According to DD-PBE0 on HSE06 geometries, P on the Si site adjacent to an O vacancy defect (PSi–VO) in zircon (ZrSiO4) (charge 0, spin 1/2, about Cs symmetry, nucleus: Zr with 7 O at 2.12 to 2.28 Å, 3.67 Å from the atom with the most spin) (remark: hardly checked against measurements for such a metal; the orbital term is left out, and may be large; the isotropic part lacks core polarization) has an axial ⁹¹Zr hyperfine coupling b (A∥ = a + 2b) of 5.89 MHz. At the optB88-vdW//rev-vdW-DF2 level, adsorbed Al(CH3) on the (100) surface of rhodium (1.16 nm² cell) (remark: not checked against measurements; the surface itself rearranges; a forced packing, past saturation) shows a mean formation energy per adsorbate (13.8 per nm², against Al(s), CH4(g) and H2(g)) of -0.31 eV.